Simulation summary

1. wurtzite aluminum nitride, Ge$_{Al}$-N$_{i}$, charge -1, spin 1/2, about Cs symmetry, nucleus: N with 3 Al at 1.83 to 1.91 Å and 1 Ge at 2.03 Å, 2.03 Å from the atom with the most spin: DD-PBE0 on HSE06 geometries (remark: this charge is never the stable one) ¹⁴N Fermi contact hyperfine constant 40.9 MHz, ¹⁴N dipolar HFCC A$_{dip}$ (A∥ = A$_{iso}$ + 2A_dip) 7.24 MHz, e²Qq/h (¹⁴N) 1.62 MHz, integrated spin magnetization in the atom's Voronoi volume 0.145 electrons
2. CaMgSi$_2$O$_6$ glass, reaction Si-O + HF → Si-F + H-O of one molecule with one Si-O bond, for one representative 1.65 Å Si–O bond, attacked Si coordinated by 4 O, leaving O by 2 Si, Si–O–Si angle 121°: transition-state theory on r²SCAN+rVV10 (remark: not checked against measurements; a learned potential made the glass; other bonds change too; the search is unsure in glasses with a metal; rough, as the saddle's unstable mode wasn't resolved; no tunnelling or back reaction) log10 of the reaction rate per bond in s⁻¹ at 400 °C, in equilibrium with the gas at 1 bar -2.8, log10 of the reaction rate per bond in s⁻¹ at 900 °C, in equilibrium with the gas at 1 bar 0.7
3. IrSi [Pnma], Al migration by the vacancy mechanism, on Si's site, paired with a vacancy of Si, axes b < a < c: RPBE on r²SCAN geometries (remark: not checked against measurements; activation energies built on it missed their lab check) diffusion barrier along [010] 1.05 eV, upper bound on the barrier to 3D long-range migration, E$_m$ 1.52 eV, energy of the highest solute–vacancy exchange transition state above the lowest-energy solute–vacancy pair 0.66 eV
4. zinc-blende ZnSe, point defect Si$_{Zn}$, charge state +2, free-carrier scattering neglected, defect concentration 1 × 10²⁰ cm⁻³, T = 300 K, RTA: PBEsol (partly with r²SCAN force constants) + T-matrix and Boltzmann transport (remark: the same calculation in r2SCAN missed its lab check on dopants that give free carriers; the defect's scattering is probably a little low) phonon frequency at 50% cumulative lattice thermal conductivity 1.1 THz, cutoff phonon mean free path for 50% accumulation of κ$_{lat}$ 210 nm
5. 4H-silicon carbide [P6$_3$mc, #186], C$_{Si}$-F$_{i}$, Si(h) site, total magnetization 1 μ_B (q = 0) and 0 μ_B (q = -1), metastable structure at q = -1: HISS (remark: one charge is never the lowest (negative U); the pair isn't bound at some charges; such values missed their lab check) emission FWHM at 0 K for hole capture in charge state -1 0.58 eV
6. molybdenum monocarbide (MoC) [P-6m2, #187], gold diffusing by the vacancy mechanism, substitutional on the Mo site, paired with V_Mo: optB86b-vdW on r²SCAN geometries (remark: the same calculation in r2SCAN missed its lab check) activation energy of diffusion at a fixed vacancy concentration 2.56 eV
7. AlCpCl2 adsorbed on Al-terminated Ni2Al3(10-11): optB88-vdW//rev-vdW-DF2 (remark: the same calculation in rev-vdW-DF2 missed its lab check on binding energies) harmonic Gibbs free energy of adsorption at 10 Pa and 200 °C -1.32 eV, harmonic Gibbs free energy of adsorption at 10 Pa and 300 °C -1.07 eV, harmonic Gibbs free energy of adsorption at 10 Pa and 400 °C -0.82 eV
8. mixed H/Br-terminated Ge(100)-(2×1), made from the one-H-per-dimer-atom surface by replacing 1.6 H per nm² with Br, reaction H(surface) + HBr(g) → Br(surface) + H2(g), 1.28 nm^2 surface supercell: (RPA+rSE)@PBEsol//r²SCAN+rVV10 (remark: r2SCAN+rVV10 missed its lab check on metals) mean reaction energy between zero coverage and this coverage -0.94 eV